r2SCAN+rVV10 predicts that a (103)-oriented Ga4SnSb2Te surface in No. 121 has a surface energy σ of 0.7 J/m2.

Boltzmann equation in r2SCAN gives Cs2K2OI2 in No. 139 a mean phonon Γ/ω at room temperature (r2SCAN BTE) of 8.33 %.

DFT (r2SCAN) predicts that KGd2CuSe4 in Cmcm has a net magnetic moment μ of 0.0 μB per atom.

HSEsol gives CaGa2SnAs4 in No. 121 a net magnetic moment μ of 0.0 μB per atom.

Meep, on r2SCAN+U with the gap of HSE06 predicts that γ-cobalt metavanadate has a polarization extinction ratio (PER) of the wire grid at 365 nm of 7.2 dB and a transmittance of the wire-grid polariser at a wavelength of 365 nm of 85 %.

anisotropic Eliashberg theory in r2SCAN gives SrPd2Zn3 in P6/mmm a r2SCAN superconducting critical temperature from the anisotropic Eliashberg equations with any spin–orbit coupling (SOC) correction applied of 0.3 K.

DFT (r2SCAN) gives Ba2YCu2CoO7 in No. 47 a maximum on-site magnetic moment of 2.01 Bohr magnetons, a saturation magnetic polarisation J_s of 0.00 T, a magnitude of the spin polarization at the Fermi level of 0.00 % and a FM stabilisation energy against the most favourable competing order of -8 meV per magnetic atom.

r2SCAN+rVV10 gives KNaPtTe2 in Cmc21 a density ρ of 5.50 g/cm³, an energy above the convex hull of competing phases of 68 meV atom⁻¹ and a cohesive energy of 3.44 eV/atom.

DFT (r2SCAN) gives Ti2GeC MAX phase in P63/mmc a r2SCAN electron-phonon resistivity at room temperature in the lowest-resistivity direction of 16.98 uOhm cm, a maximum-to-minimum directional resistivity ratio from the r²SCAN functional of 1.35, a Ziman resistivity ρ_e-ph at T = 77 K (r²SCAN) of 2.38 uOhm cm, a temperature coefficient of the phonon-limited resistivity at room temperature in r2SCAN of 0.401 % per K, a Drude relaxation time at room temperature (r2SCAN) of 12.0 fs and a plasma energy ħω_p (r2SCAN) of 4.69 eV.

phonons at Γ and the response to a field (r2SCAN) gives ordered In0.5Ga1.5O3 in No. 146 (temperature: 900, bands: hse06, carriers: electrons, doping: 19) a static dielectric constant ε_s (AMSET input) of 14.2 and an effective polar optical phonon energy ħω_po of 76 meV.

DFT (r2SCAN) gives Rb2KScF6 in I4/m a net magnetic moment μ of 0.0 μB per atom.

r2SCAN+rVV10 predicts that the (100) surface of Mg3SbN in Pm-3m (remark: may be polar) has a surface energy σ of 1.3 J/m2.

r2SCAN with independent particles and HSE06's gap, where absorption reaches 1 per μm predicts that Ca2SnO4 in Pbam (remark: by direct transitions alone, 0.18 eV above the indirect gap) has a photon energy at which the absorption coefficient reaches 1 μm⁻¹ of 4.73 eV.

Meep, on r2SCAN+rVV10 gives Ta2NiS4 in No. 164 a polarization extinction ratio (PER) of the wire grid at 365 nm of 27.2 dB and a transmittance of the wire-grid polariser at a wavelength of 365 nm of 66 %.

hybrid DFT (HSE06) predicts that Zn2GaO2N in No. 36 has a formation enthalpy of -1.2 eV/atom.

DFT (PBEsol) predicts that Hf3GaO in No. 63 has a cell volume per atom of 16 A^3/atom.